First-principles data

With DFT-PBE, we obtain for a (010)-oriented film of ZrSi (≈8 Å thick, Si → C substitution at the outermost Si sites) an average distance from each atom to its closest neighbor of 2.152 Å, a distance between the outermost atomic planes of 5.349 Å and a substituent–host nearest-neighbor distance in the film of 1.927 Å. With DFT (r2SCAN), we obtain for the point defect Pb_In in tetragonal InAl in P4/mmm (substituted fraction x = 1/16) a mean distance between the dopant and its 12 nearest neighbours of 3.204 Å and a relative change in mean atomic volume of 1.310 %.